Formula; Space group; Case; Method; Remark; Result
CH2CH(O)CCH adsorbed on Ir(100); -; -; rev-vdW-DF2; this method missed its lab check; formation energy E_f with respect to gaseous CH₄, H₂O and H₂ 3.47 eV
gaseous Al(CF3)Cl; -; name: chloro(trifluoromethyl)aluminium; G0W0@ωB97X-D3(BJ)//ωB97X-D3(BJ); not checked against measurements; "BE of occupied level 1 (levels counted from the highest, degeneracies grouped) 9.2 eV; BE of occupied level 2 (levels counted from the highest, degeneracies grouped) 11.9 eV; BE of occupied level 3 (levels counted from the highest, degeneracies grouped) 12.4 eV; BE of occupied level 4 (levels counted from the highest, degeneracies grouped) 12.6 eV; BE of occupied level 5 (levels counted from the highest, degeneracies grouped) 12.6 eV; BE of occupied level 6 (levels counted from the highest, degeneracies grouped) 12.8 eV"
In on Hf's site near the interface of amorphous HfO2 on amorphous InGa3Zn2O8; -; 0.6 Å into the amorphous HfO2 from interface 2, at a site bonded to 6 O; HISS; "one site in one model; includes a wider rearrangement of the stack; involves a charge at which the stack's own anions bond to each other; not converged with the cell's size; the same calculation in HSE06 missed its lab check"; (+1/-1) charge transition level above the VBM of amorphous InGa₃Zn₂O₈ 2.16 eV
CoSi₂ thermal ALD (Co(TMEDA)Cl₂ → SiH₂Cl₂) on Co/Si-terminated CoSi₂(110); -; doses: 10 Pa for 2 s then 100 Pa for 10 s, with 5 s purges, tmeda: tetramethylethylenediamine; a mean-field microkinetic model on optB88-vdW//rev-vdW-DF2 (worse than guessing on published processes); "this model missed its lab check; growth from the precursor alone may be false; the model has no sink for the precursor's carbon, so any that stays limits growth; some by-products' volatility is assumed; saturation is unsure, as dense layers rebuild the surface; self-limited growth, with solid C favoured; the amount may depend on the film's assumed reach"; "net Co GPC at 200 °C 11 atoms/nm²; net Si GPC at 200 °C 21 atoms/nm²"
AlN (aluminum nitride); -; complex of a hafnium atom occupying an aluminum lattice site and a native nitrogen interstitial, charge 0, Cs symmetry, local vibrational mode: the only one; DFT (r2SCAN); -; "kinetic energy distribution (KED) fraction for the N atom in the defect 0.46; fraction of the mode's kinetic energy on one N atom 1.49 Å from the defect N atom 0.45; fraction of the mode's kinetic energy on one Al atom 1.78 Å from the defect N atom 0.03; angle between the c axis and the displacement of the defect N atom 75 °"
SiCl3F adsorbed on Si/Ti-terminated C54-TiSi2(131) (axes a < b < c); -; -; optB88-vdW//rev-vdW-DF2; the same calculation in rev-vdW-DF2 missed its lab check on binding energies; "G_ads (harmonic), 10 Pa, 200 °C 0.39 eV; G_ads (harmonic), 10 Pa, 300 °C 0.64 eV; G_ads (harmonic), 10 Pa, 400 °C 0.88 eV"
amorphous In-Ga oxide (In:Ga = 1:2); -; "O atom (bonded to 1 In and 3 Ga; 3.11 Å from the defect) at interstitial H (charge +1; as a hydroxyl; nearest metals In at 2.5 Å, In at 2.5 Å, In at 2.7 Å, Ga at 2.7 Å and Ga at 2.7 Å)"; DFT (r2SCAN); "such values missed their lab check; a learned potential made the glass"; "¹⁷O C_Q -2.14 MHz; quadrupole asymmetry parameter η 0.47"
Si (silicon); -; complex of a tellurium substitutional and interstitial fluorine, charge 0, spin 1/2, about C3v symmetry, nucleus: Si with 1 F at 1.72 Å, 3 Si at 2.36 Å and 1 Te at 2.90 Å, 4.5 Å from the atom with the most spin; hybrid DFT (HSE06); "the cell is far too small for this state; sensitive to the k-mesh; rough, as it's sensitive to the k-mesh; the isotropic part lacks core polarization"; "²⁹Si isotropic hyperfine coupling constant -32.7 MHz; A_dip(²⁹Si) (A∥ = A_iso + 2A_dip) 0.07 MHz"
tetragonal rutile stannic oxide; -; iridium atom occupying a tin lattice site, charge +2, spin 1/2, about D2h symmetry, nucleus: Sn with 6 O at 2.05 to 2.12 Å, 3.22 Å from the atom with the most spin, mean of 2 alike; hybrid DFT (HSE06); the isotropic part lacks core polarization; "a_iso(¹¹⁹Sn) 92.6 MHz; anisotropic ¹¹⁹Sn hyperfine coupling constant b (A∥ = a + 2b) -1.10 MHz"
Ru(0001), with a quarter layer of O in hcp hollows (2×2); -; "band of the C-H stretch of CH2 bonded to C and two Ru (the lower in wavenumber of 2 such; one mode per cell) at the reacting site after the step ZnEt2 → ZnEt* + Et*, 1.0 nm² cell"; DFT-PBEsol; the product may have lower forms; mean internuclear distance r of the bonds taking part in the stretch 1.140 Å
4H-silicon carbide; -; complex of a scandium atom occupying a silicon lattice site and a vanadium atom occupying a silicon lattice site, Si_k–Si_k site pair, M(q = +1) = 1 μ_B, M(q = 0) = 0 μ_B, with the q = 0 state metastable; DD-r²SCAN; -; "(+1/0) charge transition level above the VBM 0.26 eV; (+1/0) charge transition level below the CBM 3.24 eV"
C-doped GaSb (F-43m, 2.7×10²⁰ cm⁻³, 1.56% of Sb sites substituted); -; periodic doping, neutral charge state, lattice vectors held at pristine r2SCAN+rVV10 values, SOC off; LAK on r²SCAN geometries; not checked against measurements; "E_VBM − E_F 0.155 eV; energy difference between the conduction band edge and the Fermi level (E_c − E_F) 0.799 eV"
GeH₃Cl + BH₃ → GeH₄ + BH₂Cl (gas-phase ligand exchange); -; -; transition-state theory with Eckart tunneling on ωB97M-V//ωB97X-D3(BJ); not checked against measurements; "log10 of the high-pressure-limit rate constant (cm³ molecule⁻¹ s⁻¹) at 100 °C -19.0; log10 of the high-pressure-limit rate constant (cm³ molecule⁻¹ s⁻¹) at 200 °C -17.6; log10 of the high-pressure-limit rate constant (cm³ molecule⁻¹ s⁻¹) at 300 °C -16.7; log10 of the high-pressure-limit rate constant (cm³ molecule⁻¹ s⁻¹) at 400 °C -16.1"
bare InAs(111)B surface in its (2×2) phase; -; reaction SiH4(g) → SiH3* + H* (dissociative adsorption) at two atoms of one trimer (bare As and bare As), surface supercell of 1.92 nm²; rev-vdW-DF2//r²SCAN+rVV10; r2SCAN+rVV10 missed its lab check on barriers; "activation energy from the adsorbed state 1.86 eV; transition-state energy relative to the separated reactants 1.60 eV; overall energy barrier (largest rise from any state to a later one) 1.86 eV"
gaseous PbO; -; name: lead monoxide; binary-encounter-Bethe (BEB) theory on G0W0 levels//ωB97X-D3(BJ); "not checked against measurements; too low, as an outer core shell is left out"; "total electron-impact ionization cross section at 70 eV 6.39 Å²; total electron-impact ionization cross section at 100 eV 6.09 Å²; total electron-impact ionization cross section at 200 eV 4.73 Å²; total electron-impact ionization cross section at 500 eV 2.74 Å²; total electron-impact ionization cross section at 1000 eV 1.65 Å²"
amorphous Ga-Zn mixed oxide with a molar Ga-to-Zn ratio of 1:2; -; "Zn atom (bonded to 4 O; 3.70 Å from the defect) at an O vacancy holding two H (charge +2; as one H on metal and a hydroxyl; the missing O was bonded to 1 Ga and 3 Zn; nearest metals Ga at 1.7 Å, Zn at 2.3 Å, Zn at 2.8 Å, Zn at 3.0 Å and Zn at 3.4 Å)"; HSE06 on r²SCAN geometries; "such values missed their lab check; a learned potential made the glass"; ⁶⁷Zn quadrupole coupling constant (C_Q) -11.9 MHz
α-aluminum oxide; -; complex of a germanium atom occupying an aluminum lattice site and a silicon atom occupying an aluminum lattice site, charge +1, spin 1/2, about C1 symmetry, nucleus: O with 3 Al at 1.85 to 1.97 Å and 1 Ge at 1.94 Å, 1.94 Å from the atom with the most spin; hybrid DFT (HSE06); "this charge is never the stable one; the sign means little, as η is near 1"; "electric quadrupole interaction constant eQV_zz/h of O-17 2.54 MHz; η 0.92"
Ru(tmm)(CO)3 adsorbed on Al-terminated RuAl(100) precovered with 22.3 Ru per nm²; -; 1.61 nm² cell, tmm: trimethylenemethane; rev-vdW-DF2; "this method missed its lab check on clean surfaces; an adsorbed state may be short-lived; it may split as it lands; the search may have missed a lower arrangement of the layer"; E_ads (negative if bound) -5.45 eV
pristine Cu(110); -; ordered monolayer of the phosphonic acid C6H7O3P (R-PO(OH)2 → RPO3H* + ½ H2, R = phenyl), coverage 4.46 molecules nm⁻², 2 per surface cell; rev-vdW-DF2; a proton has passed between the heads, so the equation gives their average form; "average number of bonds anchoring the adsorbate to the surface 2.5 per molecule; mean bond length between adsorbate O and surface Cu 2.06 Å"
near-interface oxygen interstitial in a-HfO₂/ML-WS₂; -; amorphous HfO₂ layer, 3.7 Å away from interface 2, bonded to 2 hafnium atom(s) when the charge is 0 and 4 when it is -2; HSE06+D3(BJ); "one site in one model; its depth differs with its charge; this method missed its lab check"; isotropic part of the 17O hyperfine tensor at the atom with the largest spin, charge state -1 -48.1 MHz
amorphous In-Ga oxide (In:Ga = 1:1); -; "O atom (bonded to 1 In and 2 Ga; 3.19 Å from the defect) at an O vacancy (charge 0; the missing O was bonded to 3 In and 1 Ga; nearest metals In at 1.7 Å, In at 2.0 Å, In at 2.4 Å, Ga at 2.4 Å and Ga at 3.4 Å)"; DFT (r2SCAN); "such values missed their lab check; a learned potential made the glass"; "¹⁷O C_Q 5.22 MHz; quadrupole asymmetry parameter η 0.43"
an extra Ag atom in amorphous SiOCN with 11% H; -; charge 0, mean over cells' lowest sites; DFT (r2SCAN); "not checked against measurements; the glass is a bond-switching model"; "solution energy relative to bulk Ag 2.22 eV; insertion energy relative to an isolated Ag atom -0.65 eV"
bare Co(0001); -; "reaction SiH3* → SiH2* + H* (further dissociation; following SiH4 → SiH3* + H*; the grafted Si is bonded to three Co of the surface), 0.84 nm² cell"; rev-vdW-DF2//r²SCAN+rVV10; not checked against measurements; "E_act 0.02 eV; energy barrier of the reverse step 0.16 eV"
C_Hf near the a-HfO₂/a-SiO₂ interface; -; layer: amorphous SiO₂, distance from interface 2: 0.1 Å, bonded atoms: 7 O; hybrid DFT (HSE06); "one site in one model; includes a wider rearrangement of the stack; involves a charge at which the stack's own anions bond to each other; not converged with the cell's size; its depth differs with its charge; this method missed its lab check"; effective U for charge state +1 -0.87 eV
amorphous In-Ga oxide (In:Ga = 3:1); -; O atom (bonded to 3 In and 1 Ga at 1.88 to 2.35 Å), defect-free, quenched sample 7; r²SCAN with semicore states; "such values missed their lab check; a learned potential made the glass"; ¹⁷O C_Q 3.63 MHz
elementary step SiH₂I₂* → SiHI₂* + H* on the Si-terminated (110) surface of Mo₃Si at a preadsorbed Si coverage of 8.9 nm⁻²; -; A = 1.35 nm²; rev-vdW-DF2; "this method missed its lab check on clean surfaces' barriers; DFT didn't follow the whole path"; "activation energy from the adsorbed reactant 0.18 eV; E_a,app (from the gas-phase reactant) -0.47 eV"
polar orthorhombic zirconium dioxide; -; potassium atom occupying a zirconium lattice site; G₀W₀@r²SCAN + r²SCAN relaxation energies; "the host's gap may be too narrow; the carriers probably lie mostly on the host's atoms; not converged with the cell's size; not checked against measurements"; (+1/0) charge transition level above the VBM 1.29 eV
pristine TiN(100); -; "C atom (in C4H10O3P; bonded to 2 H and 2 C; one of 2 alike) of reacted BuPO3H2 (split into C4H10O3P (on Ti) and H (on Ti)), surface concentration Γ = 0.56 nm⁻²"; r²SCAN ΔSCF on r²SCAN+rVV10 geometries; "its lab check passed, but had no case like this; other products may be lower; the hole is probably overscreened in this small cell; a charge-transfer final state, so the main line may lie higher"; C 1s core-level binding energy (CLBE, Fermi-level reference, aligned to one measured peak) 286.27 eV
nitrogen vacancy near the SiO₂/GaN(1-100) interface; -; 6.2 Å into the GaN from interface 1, site bonded to 4 Ga; hybrid DFT (HSE06); "one site in one model; this method missed its lab check"; isotropic part of the 69Ga hyperfine tensor at the atom with the largest spin, charge state 0 1343.1 MHz
MoP (molybdenum phosphide); P-6m2; interstitial gold diffusion; DFT (r2SCAN); -; "Bader charge on Au at the saddle point -0.62 e; local magnetic moment on Au in the transition state 0 μ_B; saddle-point relaxation volume 22.9 Å³; shortest Au-P interatomic distance at the saddle point 2.27 Å; shortest Au-Mo interatomic distance at the saddle point 2.49 Å"
am-In₂O₃; -; "In atom (neighbours O at 2.09, 2.11, 2.17, 2.25, 2.30 and 2.37 Å; nearest metal In at 3.21 Å), melt-quench model no. 5, without defects"; r²SCAN ΔSCF; "not checked against measurements; a learned potential made the glass"; In 3d core-level binding energy shift relative to the In average in the defect-free film -0.13 eV
bare β-Ga2O3(010); -; "O atom (in OH; bonded to H, and to 2 Ga of the surface) of the adsorbed product of the step H2O → OH* + H* (H2O dissociates at a bond to H), coverage 0.73 per nm²"; PBEsol ΔSCF on r²SCAN+rVV10 geometries; "its lab check passed, but had no case like this; the surface is metastable, as it has a lower form; the product may have lower forms"; "E_B(O 1s) (adsorbate-free surface E_vac = 0, calibrated to one experimental line) 538.29 eV; E_B(O 1s) − E_B(substrate O 1s) 1.86 eV"